{"formula": "Al4TeSeS2", "sg": "P3m1", "xc": "PBE+D3(BJ)", "remark": "doubtful: the gap is so narrow that the bands may be inverted", "harmonic average of the effective mass of holes over crystal directions [m_e]": 0.300}
{"formula": "ScGa3O6", "sg": "R32", "xc": "GFN1-xTB (tight binding)", "bulk modulus [GPa]": 132}
{"formula": "WZrS4", "sg": "P-6m2", "case": "+1% biaxial strain parallel to (0001)", "xc": "r²SCAN", "remark": "doubtful: the average over energy may be far from the value at the Fermi level itself, and can even change the other way", "N(E) within ~0.2 eV of E_F [states/eV per atom]": 0.173}
{"formula": "ordered Zr0.5Ti0.5Si2", "sg": "F222", "case": "+0.8% biaxial strain parallel to (010)", "xc": "optB86b-vdW", "N(E) within ~0.2 eV of E_F [states/eV per atom]": 0.363, "strain energy E_s [meV atom⁻¹]": 2.212, "average in-plane stress (tensile positive) [GPa]": 2.960}
{"formula": "fluorite-type PtAl2", "sg": "Fm-3m", "xc": "MACE-MPA-0 (machine-learned potential)", "modulus of rigidity (Hill average) [GPa]": 36.96, "VRH Young's modulus [GPa]": 100.3, "C11 [GPa]": 152.6, "C12 [GPa]": 99.71, "C44 [GPa]": 46.23}
{"formula": "ordered Si0.125Ge0.875", "sg": "Amm2", "case": "-1% axial strain in the [010] direction", "xc": "HSE06", "calculated bandgap [eV]": 0.54}
{"formula": "Sn2AsBr", "sg": "Amm2", "case": "at 1.5 GPa", "xc": "LDA", "remark": "doubtful", "N(E) within ~0.2 eV of E_F [states/eV per atom]": 0.198}
{"formula": "ordered Hf0.5Ti0.5O2", "sg": "Pmmm", "xc": "r2SCANh", "calculated bandgap [eV]": 3.12, "experiment": "Hf0.5Ti0.5O2 (orthorhombic, Pbcn): optical gap = 3.42 eV (nanostructure, nanocrystalline sputtered film, allowed indirect transition, optical transmission)"}